Formula  Symmetry  Theory  Result
Ba2Pt3AuSi4  P-4m2  r²SCAN  mean Bader charge on barium atoms 1.27 e; mean Bader charge on platinum atoms -1.33 e; mean Bader charge on gold atoms -0.80 e; mean Bader charge on silicon atoms 0.56 e
CaLa5P6  C2/m  r²SCAN+rVV10  mean Bader charge on calcium atoms 1.46 e; mean Bader charge on lanthanum atoms 1.71 e; mean Bader charge on phosphorus atoms -1.67 e
C24H26N8  P-1  r²SCAN+rVV10  mean Bader charge on carbon atoms 0.28 e; mean Bader charge on hydrogen atoms 0.05 e; mean Bader charge on nitrogen atoms -0.98 e
Eu2CuS3  Pnma  r²SCAN  mean Bader charge on europium atoms 1.65 e; mean Bader charge on copper atoms 0.44 e; mean Bader charge on sulfur atoms -1.25 e